Computed values

hybrid DFT (HSE06) predicts that tetragonal MgInAlTe₄ (space group I4̄) has a calculated electronic band gap of 2.3 eV.

SCAN predicts that orthorhombic YIr₂B₂ (space group Fddd) has a calculated electronic band gap of 0.0 eV.

LAK predicts that monoclinic BaWN₃ (space group C2/m) has a calculated electronic band gap of 1.5 eV.

DFT (r2SCAN) predicts that triclinic AlPSSe₃ (space group P1) has a calculated electronic band gap of 1.9 eV.

ωB97X predicts that RbLi3Al4H4 (space group Pm) (on the lattice of RbLi3Ga4H4) has a calculated electronic band gap of 4.0 eV.

r²SCAN+D3(BJ)-ATM gives monoclinic C₂₆H₁₂F₂N₂O₄ (space group P2₁/c) (at a pressure of 1 GPa) (remark: doubtful: the cell isn't fully relaxed) a calculated electronic band gap of 1.6 eV.

hybrid DFT (HSE06) gives hexagonal trilithium nitride (space group P6/mmm) (biaxial ε∥ = -1%, (0001) plane) a calculated electronic band gap of 2.0 eV. Experimentally, unstrained Li3N (P6/mmm) has a band gap of 2.2 eV (300 K).

HISS predicts that Na2SiMoN4 (space group I-4) (+4.5% biaxial strain in the (001) plane, other dimensions held) has a calculated electronic band gap of 3.9 eV.

DFT (PBEsol) gives orthorhombic BaNiO₂ (space group Cmcm) (+2.4% biaxial strain in (100), no Poisson relaxation) a calculated electronic band gap of 0.4 eV.

HSE12 predicts that monoclinic Ta₃SBr₇ (space group Cm) (uniaxial strain ε = +1.5% along [010]) has a calculated electronic band gap of 1.9 eV.

TASK gives tetragonal Sr₃Pb₅O₈ (space group I4mm) a calculated electronic band gap of 2.8 eV.

DSH gives C5H14ClN3 (space group P21/c) (at 6 GPa) a calculated electronic band gap of 7.7 eV.

TASK gives tetragonal Ti₃Pt₄Bi₄ (space group I4̄2m) (biaxial ε∥ = -2%, (100) plane) a calculated electronic band gap of 0.7 eV.

GW (G₀W₀@r²SCAN) gives orthorhombic phosphorus(III) fluoride (space group Ama2) (+1.5% biaxial strain in (100), no Poisson relaxation) a calculated electronic band gap of 10.4 eV.

DFT (PBEsol) gives monoclinic Al₇P₆Sb (space group Cm) a calculated electronic band gap of 0.5 eV.

DFT (PBEsol) gives rhombohedral NiCu₂Mn₂O₆ (space group R3) a calculated electronic band gap of 0.4 eV.

DFT (r2SCAN) gives orthorhombic CoNiFeCu (space group Pmm2) a calculated electronic band gap of 0.0 eV.

rMS-RPBEl gives hexagonal Ba₃As₂Sb (space group P6̄2m) a calculated electronic band gap of 0.5 eV.

PBE0 gives orthorhombic Na₂InGaTe₄ (space group Amm2) a calculated electronic band gap of 1.9 eV.

GW (G₀W₀@r²SCAN) predicts that tetragonal Ge₅S₂SeTe₂ (space group I4mm) has a calculated electronic band gap of 0.5 eV.

PBEsol+DMFT gives cubic HfPtNi₄ (space group F4̄3m) (sheared by +3.38% between the [001] and [110] axes) a calculated electronic band gap of 0.0 eV.

DFT (PBEsol) predicts that tetragonal Sr₃Sc₂O₆ (space group I4/mmm) has a calculated electronic band gap of 2.6 eV.

OFR2 predicts that tetragonal ScCoNiGe₂ (space group I4̄m2) has a calculated electronic band gap of 0.0 eV.

hybrid DFT (HSE06) predicts that orthorhombic Al₃In₃P₂N₃Sb (space group Pmm2) (biaxial ε∥ = +0.5%, (100) plane) has a calculated electronic band gap of 0.0 eV.

hybrid DFT (HSE06) predicts that hexagonal U₂NiZnSn₂ (space group P6̄m2) (biaxial ε∥ = +1%, (0001) plane) has a calculated electronic band gap of 0.0 eV.

DFT (LDA) gives monoclinic C₂H₄N₂S₂ (space group P2₁/c) (at a pressure of 1 GPa) a calculated electronic band gap of 2.0 eV.

PBEsol+DMFT gives orthorhombic Ca₂CoPdZn (space group Imm2) a calculated electronic band gap of 0.0 eV.

HSE06+D3 predicts that rhombohedral Sc₂S₂Se (space group R3̄m) has a calculated electronic band gap of 2.8 eV.

DFT (LDA) predicts that orthorhombic SnH₃Cl (space group Cmc2₁) has a calculated electronic band gap of 4.1 eV.

hybrid DFT (HSE06) predicts that monoclinic cesium uranyl tetrachloride (space group C2/m) has a calculated electronic band gap of 4.3 eV.

r²SCAN+rVV10 predicts that monoclinic TiMoReTe₆ (space group Cm) has a calculated electronic band gap of 0.0 eV.

TASK gives AgCu2PSe4 (space group P-42m) (on the lattice of AgCu2VSe4) a calculated electronic band gap of 0.0 eV.